First-principles data

At the LAK on r²SCAN geometries level, an O atom (neighbours Ga at 1.88 Å (which has 4 O), Ga at 1.89 Å (4 O), Zn at 1.99 Å (4 O); 2.38 Å from the defect) at an O vacancy holding one H (charge +1; as H on metal; the missing O was bonded to 2 Ga and 2 Zn; nearest metals Ga at 1.8 Å, Ga at 2.1 Å, Zn at 2.4 Å, Zn at 2.4 Å and Zn at 3.5 Å) in amorphous ternary oxide containing gallium and zinc in a mole ratio of 1 to 1 (remark: such values missed their lab check; a learned potential made the glass) shows a ¹⁷O C_Q of 5.74 MHz and an asymmetry parameter η of the electric field gradient tensor of 0.24.

At the r²SCAN+rVV10 on rev-vdW-DF2 geometries level, an ordered monolayer of the carboxylic acid C8H8O2 (R-COOH → RCOO* + H*, R = benzyl, H* on a surface anion) on clean α-Al2O3(0001) surface (2.56 molecules/nm², 1 per cell) (remark: not checked against measurements) shows an energy of reaction per attached molecule starting from the unfunctionalised substrate and the gas (negative if downhill) of -3.11 eV.

According to harmonic transition-state theory on r²SCAN+rVV10//rev-vdW-DF2, the reaction Cu(cod)* → Cu(cyclo[CH2CH2CHCHCH2CHCHCH])* + H* on Al/Cu-terminated θ-CuAl2(101) (cod: 1,5-cyclooctadiene) (remark: the same calculation in rev-vdW-DF2 missed its lab check on barriers) has a log₁₀ of the forward rate constant k_f (s⁻¹) at 200 °C of 4.4, a log₁₀ of the forward rate constant k_f (s⁻¹) at 300 °C of 5.7, a log₁₀ of the forward rate constant k_f (s⁻¹) at 400 °C of 6.7 and a log10 k_b (s⁻¹ per site, unit coverages) at 300 °C of 3.9.

At the r²SCAN on HSE06 geometries level, a defect pair of a Mn-for-Ga substitution and a N vacancy defect (MnGa–VN) in wurtzite gallium mononitride (space group No. 186) (charge +3, spin 2, about Cs symmetry, nucleus: N with 1 Mn at 1.91 Å and 3 Ga at 1.97 to 1.99 Å, 1.91 Å from the atom with the most spin) (remark: in a test radical the isotropic part was over 25% off the all-electron value) shows a ¹⁴N Fermi contact hyperfine constant of -1.70 MHz and a dipolar hyperfine coupling T of ¹⁴N (A∥ = A_iso + 2T) of -1.50 MHz.

At the r²SCAN+rVV10//rev-vdW-DF2 level, the reaction Co(iPr-amd)* + O* → Co* + CH3CH(CH3)NC(CH3)(O)NCH(CH3)CH3* on Co(0001) (iPr-amd: N,N'-diisopropylacetamidinate) (remark: the same calculation in rev-vdW-DF2 missed its lab check; its magnetic state may differ from rev-vdW-DF2's; the path's real top is probably higher; only an estimate, as no saddle converged) shows an activation energy relative to the separately adsorbed reactants of 1.94 eV.

According to r²SCAN, polar orthorhombic (Pca21) ZrO2 with Mg on 3.12% of the cation sites and W on 3.12% of the cation sites (stress-free, one quasi-random Zr30MgWO64 cell, lowest unconstrained path found for polarization reversal in 32 formula units) (remark: not checked against measurements) has an energy barrier to polarisation reversal, ΔE_b of 19.6 meV per formula unit.

At the r²SCAN+rVV10 level, the reaction O-AlEt2* + O3 → O-AlEt(OOOEt)* (oxidant's insertion; following O-H* + AlEt3 → O-AlEt2* + C2H6; the grafted Al is bonded to one O and one OH of the surface) on α-cristobalite SiO2(101) with 4.9 single Si-OH groups per nm² (1.63 nm² supercell) (remark: not checked against measurements; a barrierless path may exist; a lower path may exist; a spin crossing wasn't calculated; its electronic state is in doubt; one determinant describes ozone poorly) shows a ΔE‡ measured from the infinitely separated reactants of -1.38 eV and a reverse activation energy of 2.55 eV.

At the optB88-vdW//rev-vdW-DF2 level, Al(CH2CHCH2)(C2H5)2 adsorbed on Al-terminated Ni2Al3(10-11) (remark: the same calculation in rev-vdW-DF2 missed its lab check on binding energies) shows a Gibbs free energy change on adsorption (harmonic) at 200 °C and 10 Pa of -0.96 eV, a Gibbs free energy change on adsorption (harmonic) at 300 °C and 10 Pa of -0.65 eV and a Gibbs free energy change on adsorption (harmonic) at 400 °C and 10 Pa of -0.35 eV.

At the HSE level, an interstitial O atom close to the interface between SiO2 and Si(001) (model no. 3) (2.4 Å into amorphous SiO2 from interface 1, bonded to 2 Si at charge 0 and to 2 Si at charge -2, E_F at the Si VBM, O2 molecule reference) (remark: one site in one model; the defect moves or rebonds away from this site; its depth differs with its charge; not checked against measurements) shows a defect formation energy E_f for q = -1 of 1.73 eV.

At the r²SCAN level, copper (Cu) (space group No. 225) (pure shear stress on the (001) plane in the [110] direction) (remark: past the first instability in r2SCAN) shows a relative change in shear-plane spacing at 14% shear strain of 4.5 %.

According to DD-PBE0 on HSE06 geometries, a defect pair of Mg at a substitutional site and Si at a substitutional site (MgC–SiC) in carbon (C) (space group No. 227) (charge +1, spin 1/2, about Cs symmetry, nucleus: C with 3 C at 1.47 to 1.66 Å and 1 Mg at 1.82 Å, 2.97 Å from the atom with the most spin, mean of 2 alike) (remark: probably depends on the cell's size) has a ¹³C isotropic hyperfine parameter a_iso of 6.67 MHz, a ¹³C anisotropic hyperfine parameter b (A∥ = a + 2b) of 5.42 MHz and an integrated spin magnetization in the atom's Voronoi volume of 0.042 electrons.

According to r²SCAN+rVV10, (0001)-oriented wurtzite Al0.67Sc0.33N between short-circuited titanium-terminated TiN(111) electrodes (8 cation planes thick, ordered alloy with zigzag chains of the rarer cation, rock-salt TiN strained to fit the film, abrupt single-domain model, polarized from bottom to top, with one added N atom in the layer of cation plane 4 from the bottom, one per 55 Å², neutral cell) (remark: not checked against measurements; the electrode is strained by up to 5.6%) has a distance from the added N to the nearest Sc after relaxation of 2.09 angstrom, a distance from the added N to the nearest N (after relaxation) of 1.45 Å and a distance from the added N to the nearest Al after relaxation of 1.80 angstrom.

At the r²SCAN-D4//ωB97X-D3(BJ) level, the gas-phase dissociation SnF(hmds) → SnF + hmds (hmds: bis(trimethylsilyl)amido) (remark: not checked against measurements) shows a bond strength (BDE, 0 K) of 3.41 eV.

At the TASK on r²SCAN geometries level, MgZnO2 (Pmc21) with Sn on 3.12% of the Mg sites (6.6×10²⁰ cm⁻³) (ordered alloy, periodic array of neutral dopants, at the undoped r2SCAN lattice, no spin-orbit coupling) (remark: not checked against measurements) shows a doping-induced shift of the lowest sublevel of the split valence band edge of -0.255 eV, a spectral weight of the lowest sublevel of the split valence band edge of 8 %, a valence band edge shift due to doping (second split component from the bottom) of -0.006 eV, a spectral weight w of the second-lowest-lying state split from the VB edge of 68 %, a shift on doping of the third-lowest level of the split valence band edge of 0.172 eV and a spectral weight of the third-lowest split valence-band-edge level of 15 %.

According to HSE, a Si atom (bonded to 3 C at 1.85 to 1.92 Å; 1.9 Å from the defect's centre; 5.6 Å into the 4H-SiC from the interface) at a C vacancy (charge 0; 5.6 Å into the 4H-SiC from the interface) in a stack of SiO2 layer on the 4H-SiC(1-100) surface (remark: one small model of the interface) has an IAO atomic charge of silicon in the electronic ground state of 0.70 e.

At the HSE06 on r²SCAN+rVV10 geometries level, a free-standing (112) film of 8 cation layers cut from tetragonal (P42/nmc) Hf0.5Zr0.5O2 (indexed on a 3.6 × 3.6 × 5.2 Å cell, Hf and Zr in alternate planes, with 1 × (O replaced by 2 F) on each face per 37 Å² cell) (remark: not checked against measurements; it may have no barrier to the lower form; only metastable; the k-mesh can miss a band edge) shows an ionisation energy on the higher-vacuum-level side of 9.44 eV, an ionization potential (IP) at the face with the lower vacuum level of 9.20 eV, an electron affinity of the surface with the higher vacuum level of 3.82 eV, an electron affinity (EA) on the lower-vacuum-level side of 3.58 eV and a theoretical VBM–CBM gap (counting any surface states) of 5.62 eV.